Calculated properties

At the GGA-PBE level, a sheet of Bi2ScSbSe2Te4 shows a hole eff. mass (directional harmonic avg.) of 0.531 m₀.
According to GGA-PBE, orthorhombic ordered Cd0.5Zn0.5S0.5Se0.5 (Pmm2, no. 25) (under biaxial strain of +0.8% in the (001) plane) has a hole eff. mass (directional harmonic avg.) of 0.243 m₀, a strain energy of 0.457 meV atom⁻¹ and an avg. in-plane stress (+ = tension) of 0.459 GPa.
According to r2SCAN meta-GGA, Al2GeSiO7 (Cm) (+0.5% biaxial strain in the (001) plane) (remark: doubtful) has a hole eff. mass (directional harmonic avg.) of 2.020 m₀.
At the GFN1-xTB (tight binding) level, 27R-SiC (-0.8% axial strain in the [1-100] direction) shows a hole eff. mass (directional harmonic avg.) of 0.930 m₀. In the lab, unstrained SiC (phase not stated) shows a hole mass of 1 m_e.
At the DFT-LDA level, orthorhombic LiAgS2 (Pnnm, no. 58) (remark: doubtful: the gap is so narrow that the bands may be inverted) shows a hole eff. mass (directional harmonic avg.) of 1.451 m₀.
At the r2SCAN+rVV10 level, monoclinic ordered AlP0.25As0.75 (Pc, no. 7) shows a hole eff. mass (directional harmonic avg.) of 0.289 m₀.
According to PBE+D3(BJ), orthorhombic B2NP (Pmm2, no. 25) (at 1 GPa) has a hole eff. mass (directional harmonic avg.) of 0.417 m₀.
At the GGA-PBEsol level, orthorhombic SnWO5 (Pmn21, no. 31) (-3.6% strain along [001], no Poisson relaxation) shows a hole eff. mass (directional harmonic avg.) of 2.717 m₀ and a uniaxial normal stress (compression negative) of -9.544 GPa.
According to PW91, tetragonal ordered SrZr0.5Ti0.5O3 (P4/mmm, no. 123) (remark: doubtful) has a hole eff. mass (directional harmonic avg.) of 1.394 m₀.
According to GGA-PBE, monoclinic ordered Pb3Hg0.5Zn0.5Se4 (P2/m, no. 10) (under biaxial strain of -1.2% in the (001) plane) has a hole eff. mass (directional harmonic avg.) of 0.424 m₀, a strain energy of 1.247 meV atom⁻¹ and an avg. in-plane stress (+ = tension) of -0.542 GPa.
According to GFN1-xTB (tight binding), hexagonal ordered W0.5Mo0.5Se2 (P-6m2, no. 187) (under biaxial strain of -1% in the (0001) plane) (remark: doubtful: it relaxed to a cell whose proportions differ from the given one's by over 8%) has a hole eff. mass (directional harmonic avg.) of 0.736 m₀, a strain energy of 2.139 meV atom⁻¹ and an avg. in-plane stress (+ = tension) of -1.814 GPa.
At the GFN1-xTB (tight binding) level, WMoS4 (P-6m2) (+5.4% shear strain between [1-100] and [0001]) (remark: doubtful: it relaxed to a cell whose proportions differ from the given one's by over 8%) shows a hole eff. mass (directional harmonic avg.) of 0.710 m₀, a strain energy of 1.261 meV atom⁻¹ and a stress in shear of 0.332 GPa.
According to DFT-LDA, tetragonal SrPbTi2O6 (P4/mmm, no. 123) (under biaxial strain of +1% in the (001) plane) (remark: doubtful) has a hole eff. mass (directional harmonic avg.) of 1.595 m₀.
At the TPSS level, Si2P2O (Cmc21) (-2% biaxial strain in the (001) plane) shows a hole eff. mass (directional harmonic avg.) of 0.722 m₀.
At the optB88-vdW level, NaLiMg2F6 (Amm2) (remark: doubtful) shows a hole eff. mass (directional harmonic avg.) of 2.478 m₀.
At the r2SCAN+D4 level, rhombohedral ordered Ga1.5Al0.5O3 (R3, no. 146) ((0001) in-plane biaxial strain of +1.6%, no out-of-plane cell relaxation) shows a hole eff. mass (directional harmonic avg.) of 1.641 m₀, a strain energy of 9.151 meV atom⁻¹ and an avg. in-plane stress (+ = tension) of 9.422 GPa.
According to r2SCAN meta-GGA, monoclinic ordered Na0.75Li0.25NbO3 (C2, no. 5) (under biaxial strain of -0.75% in the (001) plane) has a hole eff. mass (directional harmonic avg.) of 3.691 m₀, a strain energy of 1.207 meV atom⁻¹ and an avg. in-plane stress (+ = tension) of -1.940 GPa.
At the r2SCAN+D3(BJ) level, orthorhombic LiCH3Se3 (Pna21, no. 33) (remark: doubtful) shows a hole eff. mass (directional harmonic avg.) of 2.328 m₀.
At the GGA-PBE level, trigonal PbZnS2 (P3m1, no. 156) shows a hole eff. mass (directional harmonic avg.) of 0.620 m₀.
According to GGA-PBEsol, rhombohedral ordered Mg0.5Zn0.5O (R3m, no. 160) (under biaxial strain of -1.2% in the (0001) plane) (remark: doubtful) has a hole eff. mass (directional harmonic avg.) of 0.734 m₀.
According to r2SCAN+rVV10, half-Heusler LiMgP has a hole eff. mass (directional harmonic avg.) of 0.417 m₀.
According to vdW-DF-C09, tetragonal Sr2ZrPbO6 (P4/m, no. 83) has a hole eff. mass (directional harmonic avg.) of 1.166 m₀.
At the r2SCAN meta-GGA level, tetragonal SrSc2TiO6 (P4/mmm, no. 123) shows a hole eff. mass (directional harmonic avg.) of 0.778 m₀.
According to TPSS, orthorhombic MgMnSSe (Pmm2, no. 25) (remark: not the ground state) has a hole eff. mass (directional harmonic avg.) of 0.481 m₀ and a maximum spin magnetic moment on a single atom of 4.363 μB.